D022 VNi3 [I4/mmm] was studied in HISS, where its calculated bandgap equals 0.00 eV.
orthorhombic HI [Pnma, No. 62] was studied in rev-vdW-DF2, where its calculated bandgap equals 3.02 eV.